Relaxed structures from a DFT study of W on Si's site at the C core of the Frank partial of vacancy type in SiC (P63mc)

They can include metastable forms and reference structures, such as a clean host or a free molecule. Learned potentials proposed many of the starting structures, and made any amorphous part.

The defect in the dipole's cell (C360Si359W, charge -2), relaxed in r2SCAN:
720
Lattice="15.9459 -19.0004 0.0069 16.0182 19.0004 0.1043 0 0 12.3107" pbc="T T T"
C 15.936 -9.072 0.031
C 14.195 -6.485 0.043
C 19.48 -6.546 0.057
Si 15.982 -5.927 0.054
Si 21.237 -5.859 0.063
C 16.03 -4.058 0.077
C 21.252 -4 0.073
C 10.702 -3.702 0.055
Si 17.797 -3.433 0.078
Si 12.545 -3.331 0.08
C 17.871 -1.564 0.096
C 12.683 -1.505 0.141
Si 16.136 -0.932 0.11
Si 21.353 -0.898 0.088
C 16.112 0.932 0.124
C 21.241 0.92 0.108
Si 14.381 1.549 0.15
Si 19.529 1.544 0.106
C 8.971 2.917 0.062
C 14.29 3.41 0.117
C 19.49 3.419 0.098
Si 10.727 3.744 0.105
Si 21.259 3.966 0.093
Si 16.033 4.055 0.106
C 10.687 5.606 0.086
Si 7.117 5.751 0.053
C 21.28 5.84 0.089
C 16.009 5.93 0.093
Si 12.458 6.377 0.09
Si 17.775 6.565 0.09
C 7.128 7.657 0.057
C 12.468 8.255 0.081
C 17.767 8.46 0.082
Si 10.66 8.688 0.075
Si 15.992 9.075 0.081
C 10.662 10.567 0.066
Si 10.971 -0.853 0.191
W 8.781 0.861 0.176
C 10.947 0.924 0.223
Si 6.197 0.153 1.382
C 16.783 -16.756 1.509
C 18.62 -14.202 1.539
C 13.24 -14.034 1.53
Si 15.033 -13.489 1.536
C 9.734 -11.098 1.535
Si 13.287 -10.821 1.549
C 7.943 -8.39 1.518
Si 11.512 -8.146 1.548
C 6.152 -5.687 1.501
Si 7.955 -5.234 1.494
C 7.973 -3.333 1.463
C 2.601 -2.919 1.486
Si 4.416 -2.331 1.472
C 4.384 -0.379 1.455
Si 0.775 0.319 1.48
C 6.336 2.268 1.507
Si 2.661 2.873 1.504
Si 20.406 -13.519 1.557
C 15.046 -11.568 1.553
C 20.403 -11.588 1.576
Si 18.608 -10.996 1.567
C 18.598 -9.096 1.579
C 13.266 -8.927 1.559
C 23.924 -8.746 1.601
Si 16.83 -8.455 1.575
Si 22.118 -8.302 1.592
C 16.844 -6.567 1.59
C 22.117 -6.437 1.6
C 11.516 -6.262 1.56
Si 18.611 -5.933 1.597
Si 13.337 -5.83 1.583
Si 23.865 -5.701 1.604
C 18.646 -4.064 1.613
C 13.393 -3.98 1.614
C 23.843 -3.888 1.608
Si 15.181 -3.414 1.618
Si 20.4 -3.398 1.613
Si 9.796 -3.029 1.602
Si 25.487 -2.952 1.609
C 29.107 -2.935 1.607
C 15.269 -1.55 1.647
C 20.488 -1.544 1.626
Si 24.22 -1.066 1.607
Si 18.735 -0.931 1.633
C 30.894 -0.308 1.6
C 25.294 0.467 1.595
Si 27.188 0.527 1.605
C 18.675 0.929 1.645
C 27.377 2.524 1.618
Si 29.187 3.024 1.62
Si 8.036 3.31 1.619
C 22.1 3.35 1.632
C 16.893 3.44 1.644
Si 23.887 3.782 1.619
Si 13.401 3.985 1.649
Si 18.647 4.049 1.637
C 8.027 5.222 1.605
C 23.938 5.643 1.623
C 13.367 5.839 1.632
C 18.642 5.929 1.629
Si 25.757 5.997 1.631
Si 9.778 6.1 1.621
Si 15.125 6.534 1.63
Si 20.423 6.494 1.627
C 9.798 7.983 1.614
Si 7.983 8.378 1.599
C 15.121 8.421 1.622
C 20.418 8.384 1.622
Si 23.994 8.715 1.627
Si 13.329 8.944 1.619
Si 18.657 9.068 1.621
C 13.316 10.842 1.611
C 18.638 10.967 1.614
Si 11.508 11.307 1.605
Si 22.197 11.405 1.617
Si 16.854 11.627 1.612
C 11.492 13.219 1.602
C 16.83 13.546 1.605
Si 13.211 14.093 1.603
Si 18.623 14.159 1.602
Si 14.963 16.754 1.597
C 9.892 -1.196 1.745
Si 13.542 -0.91 1.674
C 13.529 0.931 1.686
Si 11.768 1.495 1.733
Si 22.197 1.48 1.65
Si 16.952 1.562 1.654
C 11.662 3.316 1.656
C 8.674 -0.151 2.107
C 7.212 -0.616 2.735
C 8.827 -5.956 3.043
Si 5.295 -4.968 3.035
C 5.314 -3.035 3.014
Si 7.141 -2.544 2.967
C 1.686 -0.331 3.021
Si 3.51 0.294 2.998
C 3.577 2.231 3.039
C 14.046 -16.692 3.052
Si 15.871 -16.101 3.053
C 15.918 -14.172 3.072
Si 17.713 -13.557 3.08
Si 12.384 -13.298 3.071
C 17.72 -11.637 3.1
C 12.389 -11.38 3.085
Si 15.943 -10.969 3.096
Si 21.265 -10.883 3.121
Si 10.638 -10.572 3.077
C 15.936 -9.073 3.109
C 21.252 -8.997 3.127
C 10.6 -8.677 3.082
Si 14.178 -8.364 3.103
Si 19.474 -8.432 3.122
Si 24.798 -8.033 3.142
Si 8.844 -7.856 3.058
C 14.195 -6.486 3.119
C 19.481 -6.547 3.134
C 24.799 -6.166 3.143
Si 15.982 -5.927 3.13
Si 21.237 -5.86 3.14
Si 10.655 -5.576 3.1
Si 26.517 -5.251 3.147
C 21.253 -4 3.149
C 10.7 -3.712 3.137
Si 22.992 -3.304 3.147
C 26.489 -3.328 3.148
Si 28.155 -2.323 3.147
C 23.154 -1.419 3.149
C 28.079 -0.271 3.145
Si 29.956 0.352 3.145
Si 24.455 1.261 3.129
Si 5.397 2.903 3.055
C 5.383 4.869 3.089
Si 7.116 5.748 3.136
C 7.128 7.655 3.135
C 10.662 10.566 3.144
Si 14.171 11.554 3.149
C 14.141 13.492 3.144
C 19.514 13.491 3.143
Si 15.92 14.184 3.143
C 15.892 16.11 3.138
Si 17.707 16.743 3.13
C 16.03 -4.058 3.151
Si 17.797 -3.433 3.153
Si 12.541 -3.335 3.155
C 17.869 -1.563 3.169
C 12.67 -1.507 3.211
Si 16.133 -0.931 3.18
Si 21.356 -0.898 3.164
C 16.106 0.933 3.191
C 21.243 0.92 3.184
Si 19.533 1.544 3.18
Si 14.373 1.552 3.21
C 8.98 2.864 3.177
C 24.713 3.101 3.155
Si 26.544 3.318 3.159
C 14.287 3.412 3.189
C 19.492 3.42 3.174
Si 10.728 3.746 3.191
Si 21.26 3.967 3.171
Si 16.032 4.055 3.18
C 26.61 5.252 3.169
C 10.686 5.605 3.167
C 21.28 5.841 3.166
C 16.009 5.93 3.17
Si 23.08 6.316 3.163
Si 12.458 6.377 3.169
Si 17.775 6.565 3.167
C 23.078 8.199 3.165
C 12.467 8.255 3.16
C 17.768 8.46 3.161
Si 10.66 8.687 3.152
Si 21.322 8.944 3.162
Si 15.992 9.075 3.16
C 21.3 10.838 3.157
C 15.971 10.978 3.152
Si 19.532 11.574 3.153
Si 10.953 -0.869 3.253
C 11.014 0.917 3.312
Si 9.198 1.017 3.44
Si 6.342 0.201 4.361
C 7.988 -3.334 4.528
Si 4.44 -2.318 4.542
C 4.477 -0.367 4.484
C 16.782 -16.754 4.589
C 18.619 -14.201 4.617
C 13.239 -14.034 4.608
Si 15.033 -13.488 4.614
Si 20.405 -13.518 4.635
C 15.046 -11.568 4.631
C 9.734 -11.098 4.613
Si 18.608 -10.995 4.644
Si 13.287 -10.822 4.626
C 13.267 -8.928 4.637
C 7.944 -8.391 4.598
Si 11.513 -8.149 4.626
C 11.518 -6.265 4.637
C 6.158 -5.685 4.578
Si 7.964 -5.236 4.569
C 2.616 -2.91 4.563
Si 0.771 0.32 4.565
C 6.347 2.278 4.578
Si 2.66 2.876 4.583
C 20.403 -11.588 4.653
C 18.598 -9.096 4.656
C 23.924 -8.745 4.678
Si 16.83 -8.455 4.652
Si 22.118 -8.301 4.67
C 16.844 -6.568 4.666
C 22.117 -6.437 4.678
Si 18.612 -5.934 4.674
Si 13.339 -5.831 4.659
Si 23.865 -5.701 4.682
C 18.647 -4.065 4.687
C 13.397 -3.981 4.687
C 23.842 -3.887 4.686
Si 15.184 -3.416 4.692
Si 20.401 -3.398 4.689
Si 9.809 -3.016 4.679
Si 25.486 -2.952 4.687
C 29.107 -2.934 4.687
C 15.274 -1.552 4.718
C 20.491 -1.545 4.7
Si 24.219 -1.066 4.685
Si 13.548 -0.912 4.741
Si 18.739 -0.931 4.705
C 30.891 -0.307 4.684
C 25.293 0.467 4.673
Si 27.187 0.527 4.684
C 18.679 0.929 4.716
Si 22.196 1.48 4.729
Si 16.958 1.563 4.721
C 27.376 2.524 4.696
Si 29.187 3.025 4.698
Si 8.033 3.307 4.695
C 11.678 3.325 4.734
C 22.099 3.35 4.71
C 16.895 3.441 4.717
Si 23.886 3.782 4.697
Si 13.412 3.993 4.726
Si 18.649 4.049 4.712
C 8.029 5.219 4.684
C 23.938 5.643 4.702
C 13.371 5.844 4.71
C 18.643 5.929 4.707
Si 25.757 5.997 4.709
Si 9.777 6.102 4.7
Si 15.129 6.537 4.708
Si 20.423 6.494 4.705
C 9.797 7.985 4.692
Si 7.982 8.38 4.676
C 15.122 8.423 4.7
C 20.419 8.384 4.702
Si 23.995 8.715 4.706
Si 13.33 8.945 4.697
Si 18.658 9.069 4.7
C 13.317 10.843 4.689
C 18.639 10.969 4.694
Si 11.508 11.308 4.683
Si 22.199 11.405 4.695
Si 16.855 11.629 4.69
C 11.492 13.22 4.68
C 16.835 13.55 4.683
Si 13.212 14.094 4.682
Si 18.63 14.165 4.68
Si 14.963 16.755 4.678
C 9.938 -1.181 4.833
C 13.561 0.93 4.762
Si 11.824 1.51 4.811
C 8.757 -0.08 5.119
C 7.284 -0.568 5.744
Si 7.178 -2.517 6.022
C 14.046 -16.691 6.131
Si 15.871 -16.099 6.132
Si 12.384 -13.298 6.149
Si 8.846 -7.853 6.137
C 8.832 -5.951 6.121
Si 5.309 -4.953 6.111
C 5.342 -3.009 6.086
C 1.72 -0.327 6.087
Si 3.567 0.3 6.053
C 3.59 2.235 6.112
Si 5.406 2.905 6.125
C 15.917 -14.171 6.15
Si 17.713 -13.556 6.159
C 17.719 -11.636 6.178
C 12.389 -11.38 6.163
Si 15.944 -10.969 6.174
Si 21.264 -10.881 6.198
Si 10.638 -10.573 6.154
C 15.937 -9.073 6.186
C 21.252 -8.995 6.205
C 10.601 -8.677 6.16
Si 14.179 -8.366 6.18
Si 19.473 -8.431 6.2
Si 24.797 -8.032 6.219
C 14.197 -6.488 6.195
C 19.48 -6.546 6.212
C 24.799 -6.165 6.221
Si 15.984 -5.928 6.206
Si 21.236 -5.859 6.217
Si 10.661 -5.573 6.176
Si 26.517 -5.25 6.225
C 16.034 -4.06 6.225
C 21.252 -3.999 6.227
C 10.711 -3.707 6.211
Si 17.801 -3.434 6.228
Si 12.553 -3.335 6.229
Si 22.991 -3.304 6.225
C 26.489 -3.327 6.226
Si 28.155 -2.322 6.225
C 17.881 -1.565 6.242
C 23.152 -1.419 6.227
Si 16.15 -0.932 6.249
Si 21.353 -0.898 6.242
C 28.078 -0.27 6.224
Si 29.956 0.352 6.224
Si 24.453 1.261 6.206
C 24.713 3.101 6.233
Si 26.543 3.318 6.237
Si 21.259 3.966 6.249
C 5.385 4.871 6.165
C 26.609 5.252 6.247
C 10.69 5.612 6.244
Si 7.116 5.753 6.209
C 21.28 5.841 6.245
C 16.013 5.933 6.247
Si 23.08 6.317 6.242
Si 12.462 6.381 6.246
Si 17.778 6.567 6.245
C 7.127 7.658 6.211
C 23.078 8.2 6.244
C 12.468 8.258 6.238
C 17.769 8.462 6.239
Si 10.66 8.689 6.23
Si 21.323 8.946 6.241
Si 15.994 9.078 6.237
C 10.662 10.568 6.221
C 21.303 10.841 6.236
C 15.973 10.981 6.231
Si 14.173 11.556 6.227
Si 19.537 11.58 6.23
C 14.144 13.495 6.222
C 19.525 13.502 6.22
Si 15.924 14.188 6.221
C 15.901 16.115 6.215
Si 17.722 16.749 6.206
C 12.7 -1.509 6.287
Si 10.993 -0.862 6.325
C 16.132 0.931 6.261
C 21.24 0.919 6.262
Si 19.528 1.543 6.258
Si 14.412 1.555 6.277
C 8.994 2.869 6.252
C 14.3 3.415 6.262
C 19.489 3.419 6.252
Si 10.741 3.756 6.265
Si 16.04 4.058 6.256
C 11.058 0.928 6.378
Si 9.239 1.029 6.51
Si 6.379 0.237 7.449
Si 7.971 -5.221 7.646
C 8.004 -3.311 7.602
C 2.631 -2.902 7.639
Si 4.461 -2.305 7.618
C 4.51 -0.356 7.558
Si 0.79 0.322 7.635
C 16.788 -16.753 7.665
C 18.621 -14.201 7.694
C 13.239 -14.034 7.686
Si 15.033 -13.488 7.692
Si 20.406 -13.518 7.711
C 15.046 -11.567 7.709
C 20.402 -11.588 7.73
C 9.734 -11.097 7.691
Si 18.608 -10.995 7.722
Si 13.288 -10.821 7.704
C 18.598 -9.096 7.734
C 13.267 -8.927 7.715
Si 16.83 -8.455 7.73
C 7.946 -8.385 7.677
Si 22.117 -8.3 7.747
Si 11.514 -8.149 7.702
C 16.843 -6.566 7.745
C 11.521 -6.266 7.713
Si 13.342 -5.834 7.734
C 6.166 -5.673 7.655
C 6.362 2.291 7.656
Si 2.666 2.875 7.658
C 23.924 -8.742 7.755
C 22.116 -6.436 7.756
Si 18.611 -5.933 7.752
Si 23.864 -5.701 7.76
C 18.646 -4.063 7.767
C 13.406 -3.986 7.76
C 23.841 -3.887 7.764
Si 15.193 -3.418 7.768
Si 20.399 -3.398 7.768
Si 9.828 -3.007 7.751
Si 25.486 -2.951 7.765
C 29.11 -2.933 7.763
C 15.307 -1.557 7.788
C 20.489 -1.545 7.78
Si 24.218 -1.065 7.763
Si 13.596 -0.912 7.801
Si 18.736 -0.932 7.786
C 30.901 -0.306 7.757
C 25.291 0.467 7.751
Si 27.186 0.527 7.762
C 13.618 0.93 7.819
C 18.676 0.928 7.799
Si 11.906 1.532 7.85
Si 22.194 1.48 7.807
Si 16.955 1.56 7.807
C 27.376 2.524 7.774
Si 29.187 3.025 7.776
Si 8.044 3.326 7.76
C 11.699 3.34 7.804
C 22.098 3.35 7.788
C 16.893 3.439 7.798
Si 23.886 3.782 7.775
Si 13.428 4.002 7.801
Si 18.648 4.049 7.792
C 8.029 5.23 7.757
C 23.938 5.643 7.779
C 13.379 5.851 7.787
C 18.643 5.929 7.785
Si 25.757 5.997 7.787
Si 9.78 6.107 7.776
Si 15.134 6.54 7.785
Si 20.423 6.495 7.783
C 9.797 7.988 7.769
Si 7.982 8.383 7.752
C 15.124 8.426 7.777
C 20.419 8.385 7.78
Si 23.995 8.718 7.784
Si 13.331 8.947 7.774
Si 18.659 9.072 7.777
C 13.317 10.845 7.766
C 18.641 10.974 7.771
Si 11.508 11.309 7.76
Si 22.202 11.413 7.773
Si 16.858 11.632 7.768
C 11.493 13.221 7.757
C 16.841 13.555 7.761
Si 13.213 14.095 7.759
Si 18.638 14.173 7.757
Si 14.968 16.757 7.754
C 9.978 -1.17 7.894
C 8.805 -0.058 8.157
C 7.337 -0.538 8.844
Si 7.198 -2.494 9.105
Si 3.58 0.301 9.131
C 14.048 -16.691 9.207
Si 15.873 -16.1 9.207
C 15.918 -14.172 9.227
Si 17.714 -13.557 9.236
Si 12.384 -13.297 9.227
C 12.388 -11.379 9.24
Si 10.637 -10.57 9.232
C 10.6 -8.673 9.238
Si 8.845 -7.845 9.216
C 8.831 -5.936 9.203
Si 10.665 -5.574 9.249
Si 5.316 -4.942 9.19
C 5.356 -2.994 9.165
C 1.727 -0.325 9.162
C 3.594 2.235 9.188
Si 5.408 2.905 9.202
C 5.386 4.872 9.241
C 17.72 -11.637 9.256
Si 15.944 -10.968 9.251
Si 21.263 -10.879 9.275
C 15.936 -9.072 9.264
C 21.25 -8.993 9.282
Si 14.178 -8.364 9.259
Si 19.472 -8.43 9.277
Si 24.798 -8.032 9.297
C 14.195 -6.485 9.276
C 19.479 -6.545 9.29
C 24.798 -6.165 9.299
Si 15.983 -5.927 9.287
Si 21.236 -5.859 9.296
Si 26.517 -5.25 9.302
C 16.031 -4.058 9.308
C 21.251 -3.999 9.306
C 10.722 -3.713 9.28
Si 17.799 -3.434 9.31
Si 12.569 -3.341 9.302
Si 22.991 -3.304 9.303
C 26.489 -3.327 9.303
Si 28.156 -2.322 9.302
C 17.876 -1.565 9.327
C 12.769 -1.522 9.34
C 23.151 -1.419 9.305
Si 11.099 -0.858 9.336
Si 16.142 -0.934 9.339
Si 21.353 -0.898 9.321
C 28.08 -0.27 9.299
Si 29.959 0.353 9.298
C 21.239 0.919 9.342
Si 24.453 1.261 9.285
Si 19.528 1.543 9.339
C 9.021 2.905 9.314
C 24.713 3.101 9.31
Si 26.543 3.319 9.314
C 14.293 3.411 9.348
C 19.489 3.419 9.331
Si 10.765 3.769 9.34
Si 21.259 3.966 9.327
Si 16.037 4.055 9.338
C 26.609 5.252 9.325
C 10.698 5.618 9.32
Si 7.112 5.763 9.281
C 21.28 5.841 9.322
C 16.012 5.931 9.326
Si 23.08 6.317 9.319
Si 12.467 6.384 9.324
Si 17.777 6.566 9.323
C 7.125 7.665 9.286
C 23.078 8.201 9.321
C 12.47 8.259 9.315
C 17.768 8.461 9.316
Si 10.661 8.69 9.307
Si 21.324 8.949 9.318
Si 15.994 9.078 9.315
C 10.662 10.568 9.299
C 21.305 10.846 9.313
C 15.973 10.981 9.307
Si 14.173 11.557 9.304
Si 19.54 11.584 9.308
C 14.145 13.496 9.299
C 19.531 13.508 9.298
Si 15.926 14.189 9.298
C 15.904 16.117 9.291
Si 17.727 16.751 9.281
C 11.181 0.936 9.386
C 16.12 0.93 9.354
Si 9.405 1.119 9.446
Si 14.394 1.55 9.375
C 4.503 -0.356 10.644
Si 6.403 0.231 10.609
C 16.787 -16.754 10.74
C 6.166 -5.666 10.735
Si 7.968 -5.2 10.733
C 8.002 -3.263 10.705
C 2.625 -2.903 10.716
Si 4.455 -2.307 10.7
Si 0.785 0.32 10.708
C 6.363 2.304 10.74
Si 2.666 2.873 10.735
C 18.622 -14.202 10.771
C 13.24 -14.034 10.763
Si 15.033 -13.488 10.769
Si 20.407 -13.518 10.789
C 15.046 -11.567 10.787
C 20.403 -11.588 10.808
C 9.733 -11.097 10.768
Si 18.609 -10.995 10.799
Si 13.287 -10.821 10.782
C 18.598 -9.096 10.812
C 13.267 -8.926 10.793
C 23.924 -8.744 10.833
Si 16.83 -8.455 10.808
C 7.945 -8.386 10.752
Si 22.117 -8.3 10.825
Si 11.513 -8.146 10.781
C 16.843 -6.566 10.824
C 22.116 -6.436 10.833
C 11.518 -6.262 10.793
Si 18.611 -5.933 10.831
Si 13.339 -5.83 10.817
Si 23.864 -5.701 10.837
C 18.646 -4.064 10.846
C 13.398 -3.979 10.849
C 23.842 -3.887 10.841
Si 20.399 -3.398 10.847
Si 9.843 -3.016 10.811
Si 25.486 -2.952 10.842
C 29.109 -2.933 10.84
Si 24.219 -1.066 10.841
C 30.899 -0.307 10.832
C 25.292 0.467 10.828
Si 27.187 0.527 10.838
Si 8.041 3.343 10.823
C 8.024 5.243 10.823
C 9.798 7.988 10.846
Si 7.982 8.381 10.83
C 13.317 10.844 10.844
C 18.64 10.972 10.846
Si 11.508 11.308 10.838
Si 16.857 11.631 10.845
C 11.492 13.22 10.835
C 16.838 13.553 10.837
Si 13.213 14.095 10.836
Si 18.635 14.171 10.835
Si 14.967 16.756 10.829
Si 15.187 -3.415 10.852
C 15.284 -1.553 10.883
C 20.488 -1.544 10.86
C 10.103 -1.195 10.866
Si 13.563 -0.913 10.907
Si 18.735 -0.932 10.867
C 9.202 -0.027 10.899
C 13.57 0.926 10.933
C 18.674 0.928 10.88
Si 22.195 1.48 10.884
Si 16.952 1.56 10.891
C 27.377 2.524 10.851
Si 29.187 3.025 10.853
C 11.68 3.32 10.895
C 22.099 3.35 10.865
C 16.892 3.439 10.878
Si 23.886 3.782 10.852
Si 13.413 3.988 10.886
Si 18.647 4.048 10.871
C 23.938 5.643 10.857
C 13.372 5.842 10.866
C 18.642 5.929 10.863
Si 25.757 5.998 10.864
Si 9.78 6.108 10.853
Si 15.129 6.536 10.863
Si 20.423 6.495 10.86
C 15.122 8.423 10.854
C 20.418 8.385 10.855
Si 23.995 8.718 10.861
Si 13.33 8.946 10.853
Si 18.658 9.07 10.853
Si 22.204 11.416 10.85
Si 11.828 1.498 10.981
C 5.32 -3.023 12.249
Si 7.14 -2.477 12.238
C 7.033 -0.531 12.198
C 1.707 -0.33 12.238
Si 3.546 0.295 12.211
C 14.047 -16.692 12.284
Si 15.872 -16.101 12.284
C 15.918 -14.172 12.304
Si 17.714 -13.558 12.313
Si 12.384 -13.297 12.304
C 17.72 -11.637 12.333
C 12.388 -11.379 12.318
Si 15.944 -10.969 12.329
Si 10.637 -10.571 12.31
C 10.6 -8.674 12.315
Si 14.178 -8.364 12.337
Si 8.844 -7.85 12.291
C 8.827 -5.945 12.278
Si 10.657 -5.57 12.331
Si 5.299 -4.955 12.27
C 3.587 2.231 12.268
Si 5.402 2.907 12.286
C 5.385 4.871 12.322
Si 21.265 -10.882 12.354
C 21.252 -8.996 12.36
Si 19.473 -8.432 12.355
Si 24.797 -8.033 12.375
C 24.799 -6.166 12.376
Si 26.517 -5.251 12.38
Si 22.992 -3.304 12.38
C 26.489 -3.328 12.38
Si 28.156 -2.323 12.379
C 23.152 -1.419 12.383
C 28.08 -0.271 12.376
Si 29.957 0.352 12.375
Si 24.454 1.261 12.362
C 24.713 3.101 12.388
Si 26.544 3.318 12.392
C 26.61 5.252 12.402
Si 23.08 6.317 12.396
C 23.078 8.2 12.398
Si 21.323 8.947 12.393
C 21.302 10.842 12.387
C 15.971 10.978 12.384
Si 14.172 11.555 12.382
Si 19.534 11.578 12.385
C 14.143 13.493 12.376
C 19.518 13.496 12.376
Si 15.922 14.185 12.375
C 15.897 16.113 12.368
Si 17.716 16.745 12.358
